Calculated properties

[MS1] Ag₂S₂Sr [P3̄m1]: formation enthalpy = -0.91 eV atom⁻¹
[PBEsol] AlMg₂Pd₂ [Immm]: formation enthalpy = -0.64 eV atom⁻¹
[WC] CdPbSnTe₃ [P3m1] (remark: doubtful: it includes the strain energy of another functional's geometry): formation enthalpy = -0.30 eV atom⁻¹
[r2SCAN] Cd₂MgTe₆Zn₃ [Pmm2]: formation enthalpy = -0.63 eV atom⁻¹
[RPA@r2SCAN] Nb2Cu3Ag [P-6m2]: formation enthalpy = 0.08 eV atom⁻¹
[LDA] ordered Cd₀.₅Hg₀.₂₅Zn₀.₂₅Te [R3m]: formation enthalpy = -0.22 eV atom⁻¹
[r2SCAN-L] AsB₂Ga₂P₃ [Pm]: formation enthalpy = -0.23 eV atom⁻¹
[LDA] ordered Ba₀.₇₅Sr₀.₂₅ [Pmm2]: formation enthalpy = 0.01 eV atom⁻¹